Simulation summary

compound	symmetry	system	method	result	expt.
CrVO4	C2/m	in the unit cell of NiVO4	DFT (PBEsol)	largest spin moment on one atom 2.104 μB	unstrained CrVO4 (Cmcm): ordered moment = 2.1 μB (for Cr, 4.2 K)
CuPtPd4Au2	I4/mmm	-	EAM (force field)	volume 14.9 Å³ per atom	-